Computed values

Compound & Case & Method & Remark & Result \\
\hline
H-covered Si(001)-2×1 & reaction Si2H6(g) + H* → Si2H5* + H2(g) (exchange with a surface group; the molecule's Si atom gives one of its own H atoms to the leaving group, and takes the surface's) at a surface Si atom, surface cell area 2.36 nm² & transition-state theory on rev-vdW-DF2//r²SCAN+rVV10 & not checked against measurements & log10 of the rate of crossing the barrier in s⁻¹ (from the gas at 1 Torr, per free site, 400 °C) -9.5; log10 of the rate of crossing the barrier in s⁻¹ (from the gas at 1 Torr, per free site, 600 °C) -6.4; log10 of the rate of crossing the barrier in s⁻¹ (from the gas at 1 Torr, per free site, 800 °C) -4.5; log10 of the rate of crossing the barrier in s⁻¹ (from the gas at 1 Torr, per free site, 1000 °C) -3.1; log10 of the rate constant of crossing the barrier in s⁻¹ (from the adsorbed state, 400 °C) -1.2; log10 of the rate constant of crossing the barrier in s⁻¹ (from the adsorbed state, 600 °C) 2.3 \\
α-cristobalite SiO2(101) with 4.9 Si-CH3 per nm² & etch step (*O)3Si(CH3) + HCl(g) → (*O)3SiCl + CH4(g) (HCl replacing CH3), 1.63 nm² supercell & transition-state theory on r²SCAN+rVV10 & this method missed its lab check on barriers & log10 of the rate of crossing the barrier in s⁻¹ (from the gas at 1 Torr, per free site, 25 °C) -25.6; log10 of the rate of crossing the barrier in s⁻¹ (from the gas at 1 Torr, per free site, 250 °C) -13.5; log10 of the rate of crossing the barrier in s⁻¹ (from the gas at 1 Torr, per free site, 600 °C) -6.9; log10 of the rate constant of crossing the barrier in s⁻¹ (from the adsorbed state, 25 °C) -21.0; log10 of the rate constant of crossing the barrier in s⁻¹ (from the adsorbed state, 250 °C) -6.8; log10 of the rate constant of crossing the barrier in s⁻¹ (from the adsorbed state, 600 °C) 0.7 \\